DFT results

With DFT-r2SCAN, we obtain for MgB₁₂H₉ in P1 a density of 1.04 g/cm³ and a cohesive energy of 4.66 eV/atom.

Calculations on PdTaBO6 in P2/c with DFT-r2SCAN yield a density of 7.19 g/cm³, an energy above competing phases of 44 meV/atom and a cohesive energy of 5.98 eV/atom.

Calculations on Ba₂WS₅ in Pnma with DFT-r2SCAN yield a density of 4.69 g/cm³ and a cohesive energy of 4.90 eV/atom.

With r²SCAN+U, we obtain for Ni₂SiO₅ in P-1 a density of 4.83 g/cm³ and an energy above competing phases of 108 meV/atom.

With r²SCAN+rVV10, we obtain for Ag₂Te (disilver telluride) in P4/nmm (no spin) a density of 8.62 g/cm³, a cohesive energy of 3.01 eV/atom and a states at Fermi level of 0.104 per eV per atom. Measurements on Ag2Te (P21/c) find a cohesive energy of 2.82 eV per atom (heats of formation). Measurements on Ag2Te (hessite, orthorhombic, P21/c) find a density of 8.35 g/cm³ (calculated from X-ray cell).

Calculations on ScNbSe₄ in P-3m1 with r²SCAN+rVV10 yield a density of 5.11 g/cm³, an energy above competing phases of 213 meV/atom, a cohesive energy of 4.76 eV/atom and a states at Fermi level of 0.54 per eV per atom.

Calculations on MnCu₄C₂S₂ in P1 with r²SCAN+rVV10 yield a density of 5.20 g/cm³, an energy above competing phases of 74 meV/atom, a cohesive energy of 4.86 eV/atom and a states at Fermi level of 0.18 per eV per atom.

With DFT-r2SCAN, we obtain for Zn₄O₂NF in Cmcm a density of 5.17 g/cm³, an energy above competing phases of 31 meV/atom and a cohesive energy of 3.45 eV/atom.

With DFT-r2SCAN, we obtain for SrCaFeRuO₆ in P2₁ a density of 5.47 g/cm³, a cohesive energy of 5.37 eV/atom and a states at Fermi level of 0.106 per eV per atom.

With DFT-r2SCAN, we obtain for Sr₂Ag₂O₃ in I4/mmm a density of 5.71 g/cm³, an energy above competing phases of 258 meV/atom and a cohesive energy of 4.10 eV/atom.

Calculations on Ag₂MgSnTe₄ in I-42m with r²SCAN+rVV10 yield a density of 5.46 g/cm³, an energy above competing phases of 42 meV/atom and a cohesive energy of 3.04 eV/atom.

With r²SCAN+rVV10, we obtain for ZnAl₂TaS₆ in P3m1 a density of 4.22 g/cm³, an energy above competing phases of 151 meV/atom, a cohesive energy of 4.66 eV/atom and a states at Fermi level of 0.29 per eV per atom.

Calculations on Fe₂SeS₂ in P1 with r²SCAN+rVV10 yield a density of 5.44 g/cm³, an energy above competing phases of 187 meV/atom and a cohesive energy of 4.06 eV/atom.

Calculations on Zn4SiN4 in P31m with DFT-r2SCAN yield a density of 5.54 g/cm³, an energy above competing phases of 40 meV/atom and a cohesive energy of 3.71 eV/atom.

With DFT-r2SCAN, we obtain for Ba₂SnMo₂N₄ in P-1 a density of 5.68 g/cm³, an energy above competing phases of 82 meV/atom, a cohesive energy of 4.94 eV/atom and a states at Fermi level of 0.25 per eV per atom.

With r²SCAN+rVV10, we obtain for In₂₃C₄₀F₃₇ in P1 a density of 4.35 g/cm³, an energy above competing phases of 26 meV/atom, a cohesive energy of 5.40 eV/atom and a states at Fermi level of 0.01 per eV per atom.